Calculated properties

Crystal, Space group, Functional, Result
BaSrCe2O6, P2_1/m, r²SCAN, density-of-states mass of conduction electrons 43 m0; effective density of states at the conduction band edge at 300 K 7.2e+21 cm⁻³; energy offset of the second conduction band from the first 0.00 eV; mh 2.6 m0; mdh* 3.9 m0; effective density of states for holes at T = 300 K 1.9e+20 cm⁻³
SrZrSiO5, C2/c, r²SCAN, density-of-states mass of conduction electrons 1.4 m0; effective density of states at the conduction band edge at 300 K 4.2e+19 cm⁻³; energy offset of the second conduction band from the first 0.33 eV; mh 1.5 m0; mdh* 8.6 m0; effective density of states for holes at T = 300 K 6.4e+20 cm⁻³
K3GdNb2O8, P-3m1, r²SCAN, density-of-states mass of conduction electrons 1.1 m0; effective density of states at the conduction band edge at 300 K 3e+19 cm⁻³; energy separation to the next conduction band of the same spin 0.00 eV; separation between the spin-up and spin-down conduction band minima 0.22 eV; mh 5.2 m0; mdh* 13 m0
CsTlCl2, R-3m, r2SCAN+rVV10, density-of-states mass of conduction electrons 0.50 m0; effective density of states at the conduction band edge at 300 K 9e+18 cm⁻³; energy offset of the second conduction band from the first 1.96 eV; mh 2.4 m0; mdh* 7.6 m0; effective density of states for holes at T = 300 K 5.3e+20 cm⁻³
CoSbAsO6, P-31c, r2SCAN+U, density-of-states mass of conduction electrons 0.32 m0; effective density of states at the conduction band edge at 300 K 4.6e+18 cm⁻³; energy separation to the next conduction band of the same spin 1.13 eV; mh 6.8 m0; mdh* 11 m0; effective density of states for holes at T = 300 K 9.1e+20 cm⁻³
Sr2Ca2Bi2O, I4/mmm, r2SCAN+rVV10, density-of-states mass of conduction electrons 0.28 m0; effective density of states at the conduction band edge at 300 K 3.8e+18 cm⁻³; energy offset of the second conduction band from the first 0.74 eV; mh 0.34 m0; mdh* 0.81 m0; effective density of states for holes at T = 300 K 1.8e+19 cm⁻³
Rb2KAg3As2, R-3m, r2SCAN+rVV10, density-of-states mass of conduction electrons 0.49 m0; effective density of states at the conduction band edge at 300 K 8.5e+18 cm⁻³; energy offset of the second conduction band from the first 0.77 eV; mh 1.3 m0; mdh* 3.5 m0; effective density of states for holes at T = 300 K 1.6e+20 cm⁻³
Rb3CuF5, P4/mbm, r²SCAN, density-of-states mass of conduction electrons 26 m0; effective density of states at the conduction band edge at 300 K 3.4e+21 cm⁻³; energy separation to the next conduction band of the same spin 0.00 eV; separation between the spin-up and spin-down conduction band minima 2.24 eV; mdh* 25 m0; effective density of states for holes at T = 300 K 3.1e+21 cm⁻³
distrontium cerate (Sr2CeO4), Pbam, r²SCAN, density-of-states mass of conduction electrons 24 m0; effective density of states at the conduction band edge at 300 K 3e+21 cm⁻³; energy offset of the second conduction band from the first 0.00 eV; mh 5.0 m0; mdh* 4.2 m0; effective density of states for holes at T = 300 K 2.1e+20 cm⁻³
Lu2NCl3, C2/m, r2SCAN+rVV10, density-of-states mass of conduction electrons 1.5 m0; effective density of states at the conduction band edge at 300 K 4.6e+19 cm⁻³; energy offset of the second conduction band from the first 1.44 eV; mh 2.6 m0; mdh* 8.1 m0; effective density of states for holes at T = 300 K 5.8e+20 cm⁻³
Na3UF7, Cm, r2SCAN+U, density-of-states mass of conduction electrons 28 m0; effective density of states at the conduction band edge at 300 K 3.8e+21 cm⁻³; energy separation to the next conduction band of the same spin 0.11 eV; separation between the spin-up and spin-down conduction band minima 0.90 eV; mdh* 28 m0; effective density of states for holes at T = 300 K 3.8e+21 cm⁻³
Ba6Sc2W3O18, R-3m, r²SCAN, density-of-states mass of conduction electrons 8.9 m0; effective density of states at the conduction band edge at 300 K 6.7e+20 cm⁻³; energy offset of the second conduction band from the first 0.01 eV; mh 4.0 m0; mdh* 6.6 m0; effective density of states for holes at T = 300 K 4.2e+20 cm⁻³
strontium triarsenide (SrAs3), C2/m, r2SCAN+rVV10, density-of-states mass of conduction electrons 0.60 m0; effective density of states at the conduction band edge at 300 K 1.2e+19 cm⁻³; energy offset of the second conduction band from the first 0.37 eV; mh 0.47 m0; mdh* 1.2 m0; effective density of states for holes at T = 300 K 3.5e+19 cm⁻³
LiInSnCl6, P-31c, r2SCAN+rVV10, density-of-states mass of conduction electrons 2.3 m0; effective density of states at the conduction band edge at 300 K 8.6e+19 cm⁻³; energy offset of the second conduction band from the first 0.15 eV; mh 0.89 m0; mdh* 1.4 m0; effective density of states for holes at T = 300 K 4.2e+19 cm⁻³
CaMg2Cl6·12H2O, R-3, r2SCAN+rVV10, density-of-states mass of conduction electrons 0.46 m0; effective density of states at the conduction band edge at 300 K 7.7e+18 cm⁻³; energy offset of the second conduction band from the first 1.37 eV; mh 21 m0; mdh* 24 m0; effective density of states for holes at T = 300 K 2.9e+21 cm⁻³
Nd3SbO7, Cmcm, r²SCAN, density-of-states mass of conduction electrons 0.57 m0; effective density of states at the conduction band edge at 300 K 1.1e+19 cm⁻³; energy offset of the second conduction band from the first 1.42 eV; mh 1.7 m0; mdh* 2.2 m0; effective density of states for holes at T = 300 K 8.3e+19 cm⁻³
β-hafnium nitride iodide, -, r2SCAN+rVV10, density-of-states mass of conduction electrons 3.0 m0; effective density of states at the conduction band edge at 300 K 1.3e+20 cm⁻³; energy offset of the second conduction band from the first 1.34 eV; mh 0.81 m0; mdh* 1.5 m0; effective density of states for holes at T = 300 K 4.8e+19 cm⁻³
CsAuTe, Pmma, r2SCAN+rVV10, density-of-states mass of conduction electrons 0.46 m0; effective density of states at the conduction band edge at 300 K 7.9e+18 cm⁻³; energy offset of the second conduction band from the first 0.56 eV; mh 0.76 m0; mdh* 0.73 m0; effective density of states for holes at T = 300 K 1.5e+19 cm⁻³
Mg3SnTe4, P2/c, r2SCAN+rVV10, density-of-states mass of conduction electrons 0.48 m0; effective density of states at the conduction band edge at 300 K 8.4e+18 cm⁻³; energy offset of the second conduction band from the first 0.82 eV; mh 0.46 m0; mdh* 1.2 m0; effective density of states for holes at T = 300 K 3.4e+19 cm⁻³
Ba2Mg2As2O, C2/m, r²SCAN, density-of-states mass of conduction electrons 0.43 m0; effective density of states at the conduction band edge at 300 K 7.2e+18 cm⁻³; energy offset of the second conduction band from the first 1.16 eV; mh 0.90 m0; mdh* 2.1 m0; effective density of states for holes at T = 300 K 7.8e+19 cm⁻³
Gd4ReBr4, P4/ncc, r2SCAN+rVV10, density-of-states mass of conduction electrons 5.1 m0; effective density of states at the conduction band edge at 300 K 2.9e+20 cm⁻³; energy separation to the next conduction band of the same spin 0.00 eV; separation between the spin-up and spin-down conduction band minima 0.45 eV; mh 1.6 m0; mdh* 3.8 m0
Rb3Cd2FeCl9, C2/m, r2SCAN+U+rVV10, density-of-states mass of conduction electrons 0.31 m0; effective density of states at the conduction band edge at 300 K 4.4e+18 cm⁻³; energy separation to the next conduction band of the same spin 0.72 eV; mh 42 m0; mdh* 12 m0; effective density of states for holes at T = 300 K 1e+21 cm⁻³
FrGa3, I-4m2, r²SCAN, density-of-states mass of conduction electrons 0.37 m0; effective density of states at the conduction band edge at 300 K 5.7e+18 cm⁻³; energy offset of the second conduction band from the first 0.69 eV; mh 0.26 m0; mdh* 1.2 m0; effective density of states for holes at T = 300 K 3.4e+19 cm⁻³
Ca2TiTaO6, P2_1/m, r2SCAN+U, density-of-states mass of conduction electrons 2.0 m0; effective density of states at the conduction band edge at 300 K 7.1e+19 cm⁻³; energy separation to the next conduction band of the same spin 0.09 eV; mh 3.4 m0; mdh* 5.4 m0; effective density of states for holes at T = 300 K 3.2e+20 cm⁻³
C12H22CdN4O14, P-1, r2SCAN+rVV10, density-of-states mass of conduction electrons 12 m0; effective density of states at the conduction band edge at 300 K 1.1e+21 cm⁻³; energy offset of the second conduction band from the first 0.11 eV; mh 28 m0; mdh* 13 m0; effective density of states for holes at T = 300 K 1.2e+21 cm⁻³
Ca10Si3O12(SO4)3F2, P-6, r²SCAN, density-of-states mass of conduction electrons 0.54 m0; effective density of states at the conduction band edge at 300 K 1e+19 cm⁻³; energy offset of the second conduction band from the first 0.72 eV; mh 17 m0; mdh* 12 m0; effective density of states for holes at T = 300 K 1.1e+21 cm⁻³
Sr2YBiO6, Fm-3m, r²SCAN, density-of-states mass of conduction electrons 0.60 m0; effective density of states at the conduction band edge at 300 K 1.2e+19 cm⁻³; energy offset of the second conduction band from the first 2.41 eV; mh 2.1 m0; mdh* 6.4 m0; effective density of states for holes at T = 300 K 4.1e+20 cm⁻³
Rb2BrCl, R-3m, r2SCAN+rVV10, density-of-states mass of conduction electrons 0.40 m0; effective density of states at the conduction band edge at 300 K 6.4e+18 cm⁻³; energy offset of the second conduction band from the first 2.28 eV; mh 5.4 m0; mdh* 7.8 m0; effective density of states for holes at T = 300 K 5.5e+20 cm⁻³
KAcCuO3, C2/m, r²SCAN, density-of-states mass of conduction electrons 7.7 m0; effective density of states at the conduction band edge at 300 K 5.3e+20 cm⁻³; energy separation to the next conduction band of the same spin 0.00 eV; mh 0.81 m0; mdh* 4.5 m0; effective density of states for holes at T = 300 K 2.4e+20 cm⁻³
CsRbGd2S4, P-6m2, r2SCAN+rVV10, density-of-states mass of conduction electrons 1.1 m0; effective density of states at the conduction band edge at 300 K 2.7e+19 cm⁻³; energy separation to the next conduction band of the same spin 0.00 eV; mh 1.3 m0; mdh* 3.7 m0; effective density of states for holes at T = 300 K 1.8e+20 cm⁻³
C8H10N4O4, P-1, r2SCAN+rVV10, density-of-states mass of conduction electrons 7.1 m0; effective density of states at the conduction band edge at 300 K 4.7e+20 cm⁻³; energy offset of the second conduction band from the first 0.14 eV; mh 12 m0; mdh* 16 m0; effective density of states for holes at T = 300 K 1.5e+21 cm⁻³
IrTe2Cl, R3m, r2SCAN+rVV10, density-of-states mass of conduction electrons 4.0 m0; effective density of states at the conduction band edge at 300 K 2e+20 cm⁻³; energy offset of the second conduction band from the first 1.38 eV; mh 1.8 m0; mdh* 3.2 m0; effective density of states for holes at T = 300 K 1.5e+20 cm⁻³